{"compound": "Ag3Zn2Ga2", "space_group": "C2/m", "method": "r2SCAN", "closest Ag–Ga contact distance [angstrom]": 2.68, "dNN(Zn–Zn) [angstrom]": 2.72}
{"compound": "Mg2Co3P", "space_group": "R-3m", "method": "r2SCAN", "closest Co–P contact distance [angstrom]": 2.29, "closest Mg–Co contact distance [angstrom]": 2.67}
{"compound": "La2AlSn2", "space_group": "C2/m", "method": "r2SCAN", "closest Al–Sn contact distance [angstrom]": 2.68, "closest La–Al contact distance [angstrom]": 3.20}
{"compound": "BaBeNpN3", "space_group": "P-1", "method": "r2SCAN", "closest Be–N contact distance [angstrom]": 1.63, "closest Np–N contact distance [angstrom]": 2.05, "closest Ba–N contact distance [angstrom]": 2.79}
{"compound": "Ti2RhCu", "space_group": "I4/mmm", "method": "r2SCAN", "closest Ti–Cu contact distance [angstrom]": 2.62, "closest Ti–Rh contact distance [angstrom]": 2.66}
{"compound": "Na2La2PtO6", "space_group": "C2", "method": "r2SCAN", "closest Pt–O contact distance [angstrom]": 2.02, "closest Na–O contact distance [angstrom]": 2.33, "closest La–O contact distance [angstrom]": 2.36}
{"compound": "Sr5PtAg", "space_group": "P2_1/m", "method": "r2SCAN", "closest Sr–Pt contact distance [angstrom]": 3.06, "closest Sr–Ag contact distance [angstrom]": 3.24}
{"compound": "C4H4O2N2", "space_group": "P21/c", "method": "r²SCAN+rVV10", "closest C–H contact distance [angstrom]": 1.08, "closest O–N contact distance [angstrom]": 1.29}